Computed values

MoW8Ir3Pt3Al9 (space group P1); DFT-r2SCAN; W–neighbour distance averaged over the 12 closest atoms 2.829 Å